First-principles data

## NiCu2 (C2/m), at 16 GPa
HISS results
DOS within ~0.2 eV of EF: 0.297 states/eV per atom

## Ga2Al4N3As3 (#8)
PET-OMAD-S (machine-learned potential) results
remark: doubtful: this method may have relaxed the cell to another structure than the given one
shear modulus (VRH average): 36.60 GPa
aggregate Young's modulus Y (VRH): 93.17 GPa

## LaMg5Ga2 (#71)
WC results
heat of formation: -0.26 eV/atom

## V2Mn4GeSi (#123), P4/mmm chemical order, 100% hetero-pairs
PBEsol results
volume per atom: 11.2 A^3/atom

## Ta2Re2S3Te5 (#156)
rVV10 results
heat of formation: -0.20 eV/atom

## CmSe2 (#225)
rMS-RPBEl results
volume per atom: 27.0 A^3/atom

## Fe5RhCu2 (#139)
MACE-MPA-0 (machine-learned potential) results
wavenumber of the lowest-lying optical phonon at the Brillouin zone centre (negative if imaginary): 92.14 cm-1

## Ga5P4Sb (#160), at the lattice parameters of Al5P4Sb
rMS-RPBEl results
remark: doubtful: the gap is so narrow that the bands may be crossed or inverted
calculated energy gap: 0.08 eV

## Cs2TeO2F4 (I4/mmm), at 1 GPa
HSE06 results
calculated energy gap: 5.33 eV

## InAl2BP4 (#8)
MACE-MPA-0 (machine-learned potential) results
heat of formation: -0.22 eV/atom

## wolframite-type NiMoO4 (P2/c)
PBEsol+U+SOC results
total magnetic moment per atom: 0.33 μ_B/atom

## Ta2W6NbCo (#38)
MACE-MPA-0 (machine-learned potential) results
shear modulus (VRH average): 95.16 GPa
aggregate Young's modulus Y (VRH): 256.8 GPa
ν (Hill average): 0.349
longitudinal sound velocity vl (polycrystalline): 4.980 km s⁻¹
transverse elastic wave velocity in the polycrystal: 2.397 km s⁻¹
Debye temperature from elastic constants: 317.0 K